First-principles data

Compound, Symmetry, Case, Functional, Remark, Result
Heusler Ni₂ZrGa(110) surface, No. 225, without spin polarization, GGA-PBEsol, -, surface energy γ 1.76 J m⁻²
Y7Cu16RhO32, C2, -, r2SCAN+U, -, modulus of rigidity 67 GPa; Young's modulus of elasticity 179 GPa
Hf₄NiGe₄, No. 12, -, GGA-PBEsol, -, bulk modulus 153 GPa
Sr₈V₆O₁₉, No. 38, "neutral O monovacancy, O-rich conditions", r²SCAN, -, E_form 4.26 eV
ScHfSn, P63/mmc, -, r²SCAN, -, modulus of rigidity 49 GPa; Young's modulus of elasticity 126 GPa
La₄AuGe₃(111) surface, No. 25, -, r²SCAN, "on the La2AuGe side of (111), with the saddle 0.06 eV below the gas", kinetic barrier to dissociative adsorption of NH₃ gas with the r2SCAN meta-GGA 0.00 eV
Ba₃PdSb₂(101) surface, No. 62, -, r2SCAN+rVV10, -, surface energy γ 0.52 J m⁻²
MgHg4Te5, I-4m2, (1110) surface, the study of adsorption in HSE06+D4 (starting from r2SCAN+rVV10's structures), -, adsorption energy E_ads of CO calculated using HSE06 with the D4 dispersion correction -0.50 eV
PbZr₄S₈, No. 166, -, r2SCAN+rVV10, -, bulk modulus 46 GPa
Ni₆GaTe₂, No. 107, -, r²SCAN, -, formation energy -0.20 eV per atom
HeLu2Hf2O7, Fd-3m, -, r²SCAN, -, net magnetization 0.00 μ_B/atom
Hf2FeGe2, C2/m, -, r²SCAN, -, modulus of rigidity 80 GPa; Young's modulus of elasticity 203 GPa
KWN₂(213) surface, No. 122, -, r2SCAN+rVV10, -, surface energy γ 0.65 J m⁻²
CuPtS₂, No. 12, -, r²SCAN, -, net magnetization 0.00 μ_B/atom
CaGdPt₄, No. 216, -, r²SCAN, the magnetic order is undecided, net magnetization 1.21 μ_B/atom
PmAg₄Cd(211) surface, No. 216, -, r²SCAN, -, surface energy γ 1.07 J m⁻²